Calculated properties

formula & space group & theory & enthalpy of formation [eV per atom] \\
\hline
YAl3F12 & Im-3m & r2SCAN & -3.96 \\
BaMnAu2 & P4/mmm & PBEsol & -0.16 \\